First-principles data

## Cu2GeS3 [Imm2], +1.2% uniaxial strain along [001]
CHGNet 0.3.0 (machine-learned potential) results
lowest optical phonon frequency at Γ (imaginary shown as negative): 17.75 1/cm